Calculated properties

PET-OMat-S (machine-learned potential) run on Al2 In2 P1 Sb3 [R3m, no. 160], -1% (0001) biaxial strain finished: energy relative to the unstrained structure = 1.725 meV per atom, average of the two in-plane principal stresses (tension taken as positive) = -0.913 GPa
PET-OMat-S (machine-learned potential) run on Al1 Ir1 Ti1 Zn1 [F4̄3m, no. 216], uniaxial strain ∥ [111]: -2% finished: energy relative to the unstrained structure = 5.131 meV per atom, uniaxial stress σ (positive in tension) = -5.776 GPa
DFT-PBEsol run on Mg2SiO4 [Fd-3m], +1% biaxial strain in the (110) plane finished: energy relative to the unstrained structure = 2.232 meV per atom, average of the two in-plane principal stresses (tension taken as positive) = 3.749 GPa
DFT-PBEsol run on titanite-type CaGe₂O₅ [C2/c, no. 15], +1% (001) biaxial strain finished: energy relative to the unstrained structure = 1.730 meV per atom, average of the two in-plane principal stresses (tension taken as positive) = 2.388 GPa
DFT-PBEsol run on In3AlSb3As [Cm], -0.5% uniaxial strain along [100] finished: energy relative to the unstrained structure = 0.153 meV per atom, uniaxial stress σ (positive in tension) = -0.299 GPa
DFT-PBEsol run on Ge9 Si7 [P3m1, no. 156], +2.4% strain along the [0001] axis, no transverse cell relaxation finished: energy relative to the unstrained structure = 6.885 meV per atom, uniaxial stress σ (positive in tension) = 4.197 GPa
r2SCAN+rVV10 run on InBN2 [P-4m2], -1.5% biaxial strain in the (110) plane finished: energy relative to the unstrained structure = 5.531 meV per atom, average of the two in-plane principal stresses (tension taken as positive) = -5.904 GPa
PET-OMAD-S (machine-learned potential) run on S1 Se1 Zn2 [P4̄m2, no. 115], +2.4% biaxial strain parallel to (001), zero out-of-plane strain finished: energy relative to the unstrained structure = 10.62 meV per atom, average of the two in-plane principal stresses (tension taken as positive) = 3.248 GPa
DFT (LDA) run on Rb2AgRhH6 [P-3m1], -4.5% biaxial strain in the (0001) plane finished: energy relative to the unstrained structure = 11.47 meV per atom, average of the two in-plane principal stresses (tension taken as positive) = -2.929 GPa
PET-OMat-S (machine-learned potential) run on TiMo7 [P4/mmm], -2% biaxial strain in the (001) plane finished: energy relative to the unstrained structure = 17.74 meV per atom, average of the two in-plane principal stresses (tension taken as positive) = -9.260 GPa
PBEsol+D4 run on MgSe [P42/mnm], +0.8% biaxial strain in the (100) plane finished: energy relative to the unstrained structure = -1.428 meV per atom, average of the two in-plane principal stresses (tension taken as positive) = -0.366 GPa
MACE-MPA-0+D3(BJ) (machine-learned potential) run on Bi2 Cu2 O2 S1 Se1 [P4mm, no. 99], uniaxial strain ∥ [001]: +2.4% finished: energy relative to the unstrained structure = 1.937 meV per atom, uniaxial stress σ (positive in tension) = 1.524 GPa
MACE-MPA-0 (machine-learned potential) run on H-phase Ti₂AlN, uniaxial strain ∥ [11̄00]: +2% finished: energy relative to the unstrained structure = 4.246 meV per atom, uniaxial stress σ (positive in tension) = 5.107 GPa
DFT-PBEsol run on Al1 Ga1 O8 Sb2 [P2, no. 3], +1% (001) biaxial strain finished: energy relative to the unstrained structure = 2.287 meV per atom, average of the two in-plane principal stresses (tension taken as positive) = 3.476 GPa
GFN1-xTB (tight binding) run on Al5 As4 In2 P3 [R3m, no. 160], +1% (0001) biaxial strain finished: energy relative to the unstrained structure = 1.705 meV per atom, average of the two in-plane principal stresses (tension taken as positive) = 1.173 GPa
EDIP (force field) run on 4H-silicon carbide, +1.5% (101̄0) biaxial strain finished: energy relative to the unstrained structure = 6.995 meV per atom, average of the two in-plane principal stresses (tension taken as positive) = 7.068 GPa
mBEEF run on Mg1 O6 Zn5 [P3̄m1, no. 164], +1% strain along the [0001] axis, no transverse cell relaxation finished: energy relative to the unstrained structure = 1.545 meV per atom, uniaxial stress σ (positive in tension) = 2.550 GPa
r2SCAN+D3(BJ) run on diindium pentatelluride (In₂Te₅) [C2/m, no. 12], uniaxial strain ∥ [010]: +0.75% finished: energy relative to the unstrained structure = 0.299 meV per atom, uniaxial stress σ (positive in tension) = 0.367 GPa
vdW-DF3-opt1 run on AlSiCN [P3m1], +3% biaxial strain in the (11-20) plane finished: energy relative to the unstrained structure = 26.69 meV per atom, average of the two in-plane principal stresses (tension taken as positive) = 13.27 GPa
DFT-PBEsol run on Fe2Al3Ga [C2], -1% biaxial strain in the (001) plane finished: energy relative to the unstrained structure = 2.636 meV per atom, average of the two in-plane principal stresses (tension taken as positive) = -3.449 GPa
DFT (r2SCAN) run on In2 O6 Sn1 Zn1 [R3, no. 146], uniaxial strain ∥ [0001]: -2.4% finished: energy relative to the unstrained structure = 3.758 meV per atom, uniaxial stress σ (positive in tension) = -4.138 GPa
PET-OMat-S (machine-learned potential) run on Ba2 Ir1 O4 [I4/mmm, no. 139], sheared by +3.6% between the [100] and [001] axes finished: energy relative to the unstrained structure = 2.754 meV per atom, τ = 1.472 GPa
DFT-PBEsol run on MgHgTe2 [P-4m2], +1% biaxial strain in the (001) plane, other dimensions held finished: energy relative to the unstrained structure = 1.742 meV per atom, average of the two in-plane principal stresses (tension taken as positive) = 0.805 GPa
hybrid DFT (HSE06) run on As2 Ga5 N3 [R3m, no. 160], +2% (101̄0) biaxial strain finished: energy relative to the unstrained structure = 9.566 meV per atom, average of the two in-plane principal stresses (tension taken as positive) = 5.098 GPa
PET-MAD-S 1.6 (machine-learned potential) run on LaNiO3 [Imma], +0.75% shear strain between [010] and [001] finished: energy relative to the unstrained structure = 0.198 meV per atom, τ = 0.704 GPa
DFT (LDA) run on Mg1 S2 Se2 Zn3 [R3m, no. 160], uniaxial strain ∥ [0001]: -1% finished: energy relative to the unstrained structure = 0.667 meV per atom, uniaxial stress σ (positive in tension) = -0.998 GPa
DFT (r2SCAN) run on zirconium silicate (ZrSiO₄) [I4₁/amd, no. 141], +4.5% biaxial strain parallel to (110), zero out-of-plane strain finished: energy relative to the unstrained structure = 67.78 meV per atom, average of the two in-plane principal stresses (tension taken as positive) = 20.07 GPa
DFT-PBEsol run on As4 Mg1 Sn2 Zn1 [I4̄, no. 82], +1% (100) biaxial strain finished: energy relative to the unstrained structure = 1.146 meV per atom, average of the two in-plane principal stresses (tension taken as positive) = 0.693 GPa
MACE-MPA-0 (machine-learned potential) run on Cu2 Fe1 Pd1 [P4mm, no. 99], +2% strain along the [100] axis, no transverse cell relaxation finished: energy relative to the unstrained structure = 3.514 meV per atom, uniaxial stress σ (positive in tension) = 4.195 GPa
DFT-PBEsol run on Li1 Pt1 Sc1 Si1 [F4̄3m, no. 216], +2% (001) biaxial strain finished: energy relative to the unstrained structure = 6.000 meV per atom, average of the two in-plane principal stresses (tension taken as positive) = 3.454 GPa
DFT (r2SCAN) run on K2 S1 Sb1 Sc1 Te3 [Pm, no. 6], uniaxial strain ∥ [001]: +2.4% finished: energy relative to the unstrained structure = 2.299 meV per atom, uniaxial stress σ (positive in tension) = 0.943 GPa
rigid-ion Morse (force field) run on Mg1 O2 Zn1 [P4/nmm, no. 129], +3% strain along the [100] axis, no transverse cell relaxation finished: energy relative to the unstrained structure = 7.826 meV per atom, uniaxial stress σ (positive in tension) = 8.669 GPa